We ran RPBE//rev-vdW-DF2 on PF₃ adsorbed on the Rh(111) surface precovered with 4.0 × 10^14 I atoms/cm² (in-plane cell area 1.01 nm²) (remark: the same calculation in rev-vdW-DF2 missed its lab check on clean surfaces) and found that its binding energy to the surface (negative if bound) is -0.87 eV and its change in adsorbate binding energy from the clean surface (positive = weakened, negative = strengthened) is 0.33 eV. When ClF₃ adsorbate on the (0001) surface of α-quartz SiO₂ with a geminal silanol coverage of 9.7 per nm² (molecular adsorption, coverage 0.70 nm⁻²) is calculated with HSE06-D3//r²SCAN+rVV10 (remark: the same calculation in r2SCAN+rVV10 missed its lab check), the ΔE_ads (negative means binding) is -0.36 eV. We ran rev-vdW-DF2 on CH₃CH₂CH₃* on NiSi(010) (Ni/Si termination, cell with b < a < c) (remark: this method missed its lab check) and found that its binding energy to the surface (negative if bound) is -0.32 eV and its formation energy referenced to gas-phase CH₄ and H₂ is 1.02 eV. When SiH3N(CH3)2 adsorbed on Ni-terminated δ-Ni2Si(100) (axes b < a < c) precovered with 1.3 iPr-amd per nm² (1.57 nm² cell, iPr-amd: N,N'-diisopropylacetamidinate) is calculated with r²SCAN+rVV10//rev-vdW-DF2 (remark: the same calculation in rev-vdW-DF2 missed its lab check on clean surfaces; the surface itself rearranges; the layer rearranges into a higher form than its reference, and a lower one may exist), the binding energy to the surface (negative if bound) is -1.98 eV. We ran HSE06-D3//r²SCAN+rVV10 on SiMe4 adsorbed on bare α-Al2O3(0001) (molecular adsorption, coverage 0.73 nm⁻²) (remark: not checked against measurements) and found that its ΔE_ads (negative means binding) is -0.93 eV. When CO adsorbed on bare Ir(111) (coverage 0.98 per nm², intact) is calculated with RPBE (remark: the same calculation in r2SCAN+rVV10 missed its lab check), the ΔE_ads (negative means binding) is -1.74 eV. We ran r²SCAN+rVV10//rev-vdW-DF2 on BHCl2 adsorbed on Ni(111) (remark: the same calculation in rev-vdW-DF2 missed its lab check) and found that its binding energy to the surface (negative if bound) is -1.91 eV and its energy of formation from HCl(g), BH₃(g) and H₂(g) is -3.69 eV. When AlMe2Cl adsorbed on β-Si3N4(0001) with 6.0 Si-H and 6.0 NH per nm² (molecular adsorption, coverage 0.67 nm⁻²) is calculated with ωB97M-V//r²SCAN+rVV10 (remark: not checked against measurements; counts from the monomer, though the vapour can be largely dimers), the ΔE_ads (negative means binding) is -1.21 eV. When N/Ti-terminated TiN(100) with adsorbed O₂ is calculated with optB88-vdW//rev-vdW-DF2 (remark: the same calculation in rev-vdW-DF2 missed its lab check), the binding energy to the surface (negative if bound) is -3.20 eV and the formation energy referenced to gas-phase H₂O and H₂ is 1.57 eV. When GaMe3 adsorbed on hydroxylated monoclinic HfO2(-111), with 2.3 terminal OH, 2.3 bridging OH and 2.3 H2O per nm² (molecular adsorption, coverage 0.76 nm⁻²) is calculated with r²SCAN+rVV10 (remark: not checked against measurements; a bond of the surface opens), the ΔE_ads (negative means binding) is -1.10 eV. When SiH3N(C(CH3)(NCH3))(CH3) adsorbed on Si-terminated MnP-type RhSi(011) (axes b < a < c) is calculated with optB88-vdW//rev-vdW-DF2 (remark: the same calculation in rev-vdW-DF2 missed its lab check; some starts fell apart, so it may be short-lived), the binding energy to the surface (negative if bound) is -1.73 eV and the E_form using CH₄, NH₃, SiH₄ and H₂ gases as references is 2.44 eV. When SiMe3Cl adsorbed on Si(100)-(2×1), with one H on each dimer atom (molecular adsorption, coverage 0.85 nm⁻²) is calculated with HSE06-D3//r²SCAN+rVV10 (remark: not checked against measurements), the ΔE_ads (negative means binding) is -0.41 eV. When CH₂F₂ on hydroxylated anatase TiO₂(001) with 4.7 terminal OH per nm² (molecular adsorption, coverage 0.78 nm⁻²) is calculated with rev-vdW-DF2//r²SCAN+rVV10 (remark: not checked against measurements; the real surface's reconstruction is left out), the ΔE_ads (negative means binding) is -0.28 eV. We ran optB88-vdW//rev-vdW-DF2 on BF3 adsorbed on Mo(321) (remark: the same calculation in rev-vdW-DF2 missed its lab check) and found that its binding energy to the surface (negative if bound) is -0.78 eV and its energy of formation from HF(g), BH₃(g) and H₂(g) is -5.01 eV. When RuCp2 adsorbed on bare NiAl(110) (molecular adsorption, coverage 1.08 nm⁻²) is calculated with r²SCAN+rVV10 (remark: this method missed its lab check), the ΔE_ads (negative means binding) is -0.63 eV. When Mo(CO)₆ bound to hydroxylated bixbyite-phase Y₂O₃(111), areal density of bridging OH 3.1/nm² (molecular adsorption, coverage 0.52 nm⁻²) is calculated with RPBE-D3//r²SCAN+rVV10 (remark: not checked against measurements; a bond of the surface opens), the ΔE_ads (negative means binding) is -0.99 eV.